DFT results

Formula, Space group, System, Theory, Calculated VBM–CBM gap [eV]
Al₄SiO₄, "Cmc2₁, no. 36", -, r2SCANh, 3.90
NiGeS2, P4/nmm, -, r2SCAN+rVV10, 0.00
Ca₂CdPSb, "Cmc2₁, no. 36", +1% strain applied along the [100] axis, vdW-DF3-opt2, 0.73
lanthanum tin bromide La₂SnBr₂, "R-3m, no. 166", in the unit cell of La₂SnI₂, DFT-LDA, 0.38